Calculated properties

We ran mBEEF on a (110)-oriented surface of AlPt5 (P4/mmm, #123) (7.9 Å film) and found that its E_vac − EF is 5.5 eV.
When a (100)-oriented surface of AlIn2Sb3 (Pmmn, #59) (12.5 Å film) is calculated with r2SCAN, the E_vac − EF is 4.3 eV.
We ran r2SCAN+rVV10 on MnP4Sc2Ti3Zr2 (Cmm2, #35) and found that its calculated band gap is 0.0 eV.
We ran PBE0 on a neutral Hg-on-S antisite (site 5 of 6) in Cd4HgZnS6 (P3m1) (36-atom cell) (remark: doubtful: the moment doesn't fit the electron count, so bands are partly filled on this k-mesh) and found that its calculated widest gap in the density of states around EF is 0.949 eV, its calculated gap between the highest occupied and lowest unoccupied levels is 0.000 eV, its net magnetic moment of the simulation cell (spin only) is 1.5 μ_B and its highest spin moment of any atom is 0.170 μ_B.